crystal	space group	case	method	remark	result
VSi2	P6222	C40 structure, in tension along [10-10], other stresses relaxed	r2SCAN	-	smallest Christoffel matrix eigenvalue ρv² over all directions at 12.5% tensile strain 48.8 GPa
clean (111) facet of bixbyite-structured In2O3	-	surface In atom (bonded to 5 O, and to N of the adsorbate; 1.2 Å below the adsorbate-free surface's top heavy atom) beside intact adsorbed SiMe3(NMe2), θ = 0.56 nm⁻²	HSE06 ΔSCF on r2SCAN+rVV10 geometries	its lab check passed, but had no case like this	In 3d5/2 chemical shift referenced to the substrate's own In 3d5/2 line 0.14 eV